{"compound": "methylated a-SiO2 (SiOCH model) with 2.8 Si-CH3 and 1.4 OH per nm²", "system": "reaction O-H* + AlCl3 → O-AlCl2* + HCl, supercell area 1.45 nm², p_gas = 10 Pa", "method": "transition-state theory on r²SCAN+rVV10", "remark": "this method missed its lab check on sticking probabilities; a lower path may exist; one patch of a glass that a learned potential made; the slab may have a lower form", "Arrhenius Ea of the reaction from the adsorbed state at 250 °C [eV]": 0.68, "lg(A/s⁻¹) for the forward reaction of the adsorbed reactant, T = 250 °C": 12.8, "log10 of the surface reaction rate constant relative to the adsorbed state, k in s⁻¹, T = 250 °C": 6.2, "log kb (base 10, backward reaction, s⁻¹) at 250 °C": 11.6, "log10 of the reaction probability per surface collision at 250 °C": 0.0}
{"compound": "low-density amorphous InGaZnO4 (5.24 g/cm³)", "system": "O atom (bonded to 1 In and 2 Ga; 3.45 Å from the defect) at an O vacancy (charge 0; the missing O was bonded to 1 In and 2 Zn; nearest metals Zn at 1.6 Å, In at 1.8 Å, Zn at 2.1 Å, Zn at 3.8 Å and In at 4.0 Å)", "method": "HSE06 on r²SCAN geometries", "remark": "such values missed their lab check; a learned potential made the glass", "nuclear quadrupole coupling constant C_Q of ¹⁷O [MHz]": -5.41}